Calculated properties

Crystal & Case & Theory & Remark & Initial-state oxygen 1s core-electron binding energy minus its mean value in the film without defects [eV] & Defect-induced initial-state shift in the O 1s binding energy of the same atom [eV] \\
\hline
amorphous InGaZnO4 & O atom (bonded to 1 In, 1 Ga and 1 Zn; to 1 In, 1 Ga and 2 Zn without the defect; 2.57 Å from the defect) at an O vacancy (charge +2; the missing O was bonded to 1 In, 1 Ga and 1 Zn; nearest metals In at 2.1 Å, Zn at 2.2 Å, Ga at 2.4 Å, Zn at 2.9 Å and Zn at 3.0 Å) & DFT (r2SCAN) & not checked against measurements; a learned potential made the glass; without the cell's charged background, about 0.2 eV higher per unit of positive charge; with the core hole its sign may differ & -0.04 & 0.12 \\